Simulation summary

PBEsol predicts that orthorhombic In4Ag2AsPTe4 in C222 (remark: doubtful: it relaxed to a cell whose proportions differ from the given one's by over 8%) has a bulk modulus of 49 GPa.

PBEsol predicts that nickel incorporated on the zinc sublattice (6-fold site) in rhombohedral intermetallic Au6Zn8Sn in R-3 (1/16 substitution) has a density of states within about 0.4 eV of the Fermi level of 0.322 states/eV per atom.

HSE06 predicts that the (100) monoclinic intermetallic V3Rh7 surface in C2/m (thickness t = 13.3 Å) (remark: doubtful: it includes the strain energy of another functional's geometry) has a surface energy of 2.72 J/m².

PET-OMat-S (machine-learned potential) gives orthorhombic hafnium tungsten titanium oxide HfW2TiO8 in Immm (remark: doubtful: it relaxed to a cell whose proportions differ from the given one's by over 8%; without LO-TO splitting) a highest zone-center phonon frequency of 750 cm⁻¹.

PBEsol gives cubic intermetallic ScMoCr4 in F-43m a Poisson's ratio (Hill average) of 0.338.

LDA predicts that molybdenum incorporated on the chromium sublattice in tetragonal chromium boride Cr2B in I4/mcm (1/16 substitution) has a density of states within about 0.4 eV of the Fermi level of 0.832 states/eV per atom.

r²SCAN+rVV10 predicts that tetragonal intermetallic Hf3Au5 in P4/mmm (remark: doubtful: it includes the strain energy of another functional's geometry) has a formation energy of -0.57 eV per atom.

PBEsol predicts that the (100) tetragonal intermetallic CaMg2Cu2 surface in I4/mmm (thickness t = 8.3 Å) has a work function of 3.62 eV.

PBEsol gives the (11-20) surface of RbCdIrCl6 in P312 (9.8 Å film) an electron affinity of 5.27 eV.

r2SCAN predicts that rhombohedral titanium silicide Ti5Si in R32 has a volume of 16.2 Å³ per atom.

LDA predicts that the (100) surface of LaSc2Ga2 in I4/mmm (8.8 Å film) (remark: doubtful: it includes the strain energy of another functional's geometry) has a surface energy of 1.32 J/m².

SG4 gives the (11-20) rhombohedral intermetallic Ba3SrPt3 surface in R-3 (thickness t = 9.3 Å) (remark: doubtful: it includes the strain energy of another functional's geometry) a surface energy of 0.57 J/m².